Computed values

* Pd$_5$Zn$_3$ in Cmmm: r2SCAN elastic constant (C44) 54.7 GPa, elastic constant (C55) 85.8 GPa, elastic constant (C66) 81.4 GPa
* CaS$_2$O$_6$ in R3: r²SCAN+rVV10 elastic constant (C15) 0.9 GPa
* Zr$_2$NiSi in Amm2: r2SCAN elastic constant (C11) 207 GPa, elastic constant (C12) 138 GPa, elastic constant (C13) 93.5 GPa, elastic constant (C22) 176 GPa, elastic constant (C23) 99.5 GPa, elastic constant (C33) 245 GPa
* Ti$_3$Mo$_2$ in R$\bar{3}$m: r2SCAN elastic constant (C11) 239 GPa, elastic constant (C12) 137 GPa, elastic constant (C13) 105 GPa, elastic constant (C33) 254 GPa, elastic constant (C44) 63.8 GPa, elastic constant (C14) 14.5 GPa
* beta-bismuth monoiodide in C2/m: r²SCAN+rVV10 elastic constant (C11) 22.4 GPa, elastic constant (C12) 15.4 GPa, elastic constant (C13) 8.6 GPa, elastic constant (C22) 47.2 GPa, elastic constant (C23) 3.9 GPa, elastic constant (C33) 28.9 GPa
* SrAu$_6$Ge$_2$ in P4/mmm: r2SCAN elastic constant (C11) 135 GPa, elastic constant (C12) 52.8 GPa, elastic constant (C13) 92.1 GPa, elastic constant (C33) 136 GPa, elastic constant (C44) 34.3 GPa, elastic constant (C66) 5.1 GPa
* Tb₆IrI₁₀ in P1̄: r²SCAN+rVV10 elastic constant (C44) 12.9 GPa, elastic constant (C55) 13.3 GPa, elastic constant (C66) 13.6 GPa, elastic constant (C14) 0.1 GPa, elastic constant (C15) 0.2 GPa, elastic constant (C16) -0.6 GPa
* NbPd$_2$Pt$_2$ in C2/m: r2SCAN elastic constant (C11) 350 GPa, elastic constant (C12) 206 GPa, elastic constant (C13) 163 GPa, elastic constant (C22) 317 GPa, elastic constant (C23) 193 GPa, elastic constant (C33) 326 GPa
* Y$_3$IrAl$_3$Si$_2$ in P$\bar{6}$2m: r2SCAN elastic constant (C11) 181 GPa, elastic constant (C12) 54.0 GPa, elastic constant (C13) 68.5 GPa, elastic constant (C33) 219 GPa, elastic constant (C44) 106 GPa
* Ca$_4$GeN$_4$ in P2$_1$/c: r2SCAN elastic constant (C11) 165 GPa, elastic constant (C12) 56.3 GPa, elastic constant (C13) 64.6 GPa, elastic constant (C22) 184 GPa, elastic constant (C23) 37.3 GPa, elastic constant (C33) 156 GPa
* LaPd5 in P6/mmm: r2SCAN elastic constant (C11) 198 GPa, elastic constant (C12) 114 GPa, elastic constant (C13) 105 GPa, elastic constant (C33) 218 GPa, elastic constant (C44) 47.4 GPa
* Fe$_3$Co$_3$Ge$_2$ in Pmmm: r2SCAN elastic constant (C44) 127 GPa, elastic constant (C55) 137 GPa, elastic constant (C66) 68.3 GPa
* NaCuZr$_2$F$_{11}$ in P$\bar{1}$: r2SCAN elastic constant (C45) -10.7 GPa, elastic constant (C46) 3.3 GPa, elastic constant (C56) -18.2 GPa
* Nb$_3$GaC in Cmcm: r2SCAN elastic constant (C11) 290 GPa, elastic constant (C12) 193 GPa, elastic constant (C13) 158 GPa, elastic constant (C22) 269 GPa, elastic constant (C23) 122 GPa, elastic constant (C33) 385 GPa
* Ca$_2$Cu$_4$SnAs$_3$ in P$\bar{4}$m2: r2SCAN elastic constant (C11) 116 GPa, elastic constant (C12) 70.4 GPa, elastic constant (C13) 58.3 GPa, elastic constant (C33) 145 GPa, elastic constant (C44) 33.4 GPa, elastic constant (C66) 35.7 GPa
* CoSc$_6$Br$_{10}$ in P$\bar{1}$: r²SCAN+rVV10 elastic constant (C45) 0.7 GPa, elastic constant (C46) -0.9 GPa, elastic constant (C56) -1.0 GPa